Simulation summary

compound & space group & case & theory & result \\
\hline
Cr$_{0.5}$Ta$_{0.5}$Si$_2$ & P6$_2$22, #180 & substitutionally disordered alloy & r2SCAN meta-GGA & mean first-shell distance R for Ta–Si pairs 2.64 angstrom; mean first-shell distance R for Cr–Si pairs 2.58 angstrom \\
Ag$_{2.667}$Cu$_{0.333}$PSe$_4$ & Pmn2$_1$, #31 & substitutionally disordered alloy & r2SCAN meta-GGA & mean first-shell distance R for Cu–Se pairs 2.44 angstrom; mean first-shell distance R for Ag–Se pairs 2.68 angstrom \\